Simulation summary

| formula | symmetry | system | method | result |
|---|---|---|---|---|
| tetragonal Ga$_{2}$Se$_{5}$ | I4/m | gap: own, wavelength: 800, thickness: 500 | r2SCAN with independent particles and r2SCANh's gap | polarization-dependent absorption edge shift 0.10 eV; linear absorption coefficient at a wavelength of 800 nm 0.00 per μm; maximum theoretical power conversion efficiency (PCE) of a solar absorber layer 500 nm thick 13.2 %; electronic contribution to the relative permittivity at the independent-particle level 9.27 |
| HgMoAsPSe2 | P3m1 | - | r2SCAN+rVV10 | density 6.92 g/cm³; cohesive energy (E$_{coh}$) 3.47 eV atom⁻¹ |
| cubic RbBaSnNbO$_{6}$ | F-43m | - | G0W0 from r2SCAN, before the exciton | one-shot GW bandgap before subtracting the exciton binding energy 4.97 eV |
| Hf5O2N5 | C2/m | - | r2SCAN with the coupling to phonons | r2SCAN Sommerfeld coefficient 2.97 mJ/(mol K²) |
| CdZnO2 | Pna21 | - | a switching path (energies and Berry phases in r2SCAN) | ideal switching field 16.2 MV/cm |
| Pt3Si2 | P21/m | (11-1) surface | r²SCAN | surface formation energy 1.11 J m⁻² |
| orthorhombic Zn$_{2}$AuAlTe$_{4}$ | Pmn2$_{1}$ | - | r2SCAN+rVV10 | ΔH$_{f}$ -0.41 eV atom⁻¹ |
| rhombohedral CuFe$_{4}$AlS$_{8}$ | R3m | - | r²SCAN | density 3.86 g/cm³; energy relative to competing phases 59 meV atom⁻¹; cohesive energy (E$_{coh}$) 4.17 eV atom⁻¹; electronic DOS g(E$_{F}$) 0.30 per eV per atom |